DFT results

When the neutral aluminum vacancy (V_Al) (site 4 of 4) in intermetallic AgAl7 [#123] (32-atom host supercell) is calculated with DFT-PBEsol, the average DOS within approximately ±0.4 eV of the Fermi level is 0.389 states/eV per atom. When the neutral nickel vacancy (V_Ni) (site 1 of 3) in RhNi3Ge4 (rhodium nickel germanide) [#6] (32-atom host supercell) is calculated with DFT-PBEsol, the average DOS within approximately ±0.4 eV of the Fermi level is 0.338 states/eV per atom. We ran DFT-PBEsol on La substituting for Ba in Ba2N2At [P-1] (1 in 12) and found that its average DOS within approximately ±0.4 eV of the Fermi level is 0.377 states/eV per atom. We ran DFT-PBEsol on Cu2Ti3CrS8 (copper titanium chromium sulfide) [#166] (remark: not the ground state) and found that its average DOS within approximately ±0.4 eV of the Fermi level is 0.408 states/eV per atom and its largest local magnetic moment (spin contribution) is 2.519 Bohr magnetons. When a neutral germanium antisite on the iridium site (Ge_Ir) (site 2 of 3) in Ca2Ir4ZnGe3 (calcium iridium zinc germanide) [#115] (30-atom host supercell) is calculated with BEEF-vdW, the average DOS within approximately ±0.4 eV of the Fermi level is 0.418 states/eV per atom. When a neutral germanium antisite on the calcium site (Ge_Ca) in Ca3AuAl3Ge2 (calcium gold aluminum germanide) [#157] (27-atom host supercell) is calculated with DFT-r2SCAN, the average DOS within approximately ±0.4 eV of the Fermi level is 0.180 states/eV per atom. When a nickel-on-palladium substitution (Ni_Pd) in intermetallic SrPdIn4 [#11] (1 out of 4) is calculated with r²SCAN+rVV10, the average DOS within approximately ±0.4 eV of the Fermi level is 0.368 states/eV per atom. When a neutral In vacancy (12-fold site) in Ag4CuIn [Cm] (36-atom cell) is calculated with DFT-HSE06, the average DOS within approximately ±0.4 eV of the Fermi level is 0.238 states/eV per atom.